First-principles data

Formula & Functional & Remark & E$_{GB}$ [J m⁻²] \\
\hline
the Σ3 (112)[1-10] symmetric tilt grain boundary in fcc Au & RPBE & the same calculation in r2SCAN missed its lab check; sensitive to the k-points & 0.165 \\
the Σ3 (11-1)/(-1-15)[1-10] asymmetric tilt grain boundary in rock-salt TiN & RPBE & not checked against measurements; a lower structure may exist & 2.092 \\
Σ21[11$\bar{2}$](4$\bar{2}$1) symmetrical tilt grain boundary in face-centered cubic iridium & RPBE & the same calculation in r2SCAN missed its lab check & 1.606 \\
Σ17[1$\bar{1}$0](223) symmetric tilt GB in BCC W & PBEsol & the same calculation in r2SCAN missed its lab check & 2.343 \\